* one Cl atom replacing one O atom in amorphous In-Ga oxide (In:Ga atomic ratio 1:5), charge +1, as a chloride ion, with Cl bonded to Ga at 2.19 Å, Ga at 2.37 Å, Ga at 2.63 Å: r2SCAN (remark: a learned potential made the glass) highest harmonic vibrational frequency of the defect atoms (host fixed) 354 cm-1, q_Bader of that Cl -0.59 e